Crystal, System, Theory, Remark, Oxygen-17 quadrupolar coupling C_Q [MHz]
"InGaZnO4 (amorphous, low density, 5.53 g/cm³)", "O atom (bonded to 3 In and 1 Ga; 3.67 Å from the defect) at an O vacancy holding one H (charge +1; as H on metal; the missing O was bonded to 3 In and 1 Ga; nearest metals Ga at 1.9 Å, In at 2.5 Å, In at 2.5 Å, In at 2.6 Å and Ga at 3.3 Å)", LAK on r2SCAN geometries, such values missed their lab check; a learned potential made the glass, 1.44